First-principles data

Compound	System	Theory	Remark	Result
Si(100)-(2×1):Cl with one Cl per dimer atom	etch step Cl2(g) → Cl (held as an anion, near the surface but with no covalent bond to it) + Cl (on the site's neighbour Si and the site's own Si), with the surface's Si-Si (the named bond) parted (the first reaction of Cl2 near the Si-Si back bond of (*Ge)(*Si)SiCl2; once the site has reacted with 1 Cl2; Ge in place of one of the site's Si neighbours), 1.18 nm² cell	HSE06-D3(BJ)//r²SCAN+rVV10 with a ωB97M-V cluster correction	r2SCAN+rVV10 missed its lab check on barriers; another bond may react more easily; includes the strain of a crowded layer	activation barrier (from the adsorbed state) 1.14 eV; transition-state energy (relative to the separated reactants) 0.94 eV; reverse barrier 0.33 eV; overall barrier (largest rise from any state to a later one) 1.14 eV
α-cristobalite SiO2(101) with a single-silanol density of 4.9 nm⁻²	reaction B-O-H* + Ti(OMe)4 → B-O-Ti(OMe)3* + MeOH (next cycle's ligand exchange; following O-H* + BCl3 → O-BCl2* + HCl and then O-BCl2* + H2O → O-BCl(OH)* + HCl and then O-BCl(OH)* + H2O → O-B(OH)2* + HCl; the grafted B is bonded to one O of the surface), 1.63 nm² cell	HSE06-D3(BJ)//r²SCAN+rVV10	r2SCAN+rVV10 missed its lab check on barriers	activation barrier (from the adsorbed state) 0.59 eV; transition-state energy (relative to the separated reactants) -0.59 eV; reverse barrier (from the adsorbed products) 0.46 eV; overall barrier (largest rise from any state to a later one, desorption included) 0.71 eV